Computed values

Task: estimate the LDA result for B5H9 (I4mm).
Answer: calculated smallest direct gap 5.510 eV

Q: What does HSE06 give for 8H-zinc sulfide (P6$_3$mc) (under biaxial strain of -2.4% in the (11-20) plane)?
A: The calculated smallest direct gap is 3.366 eV, the energy relative to the unstrained cell is 10.19 meV/atom and the mean in-plane stress, positive in tension is -3.211 GPa.
As measured, unstrained ZnS (8H, P63mc) has a band gap of 3.83 eV.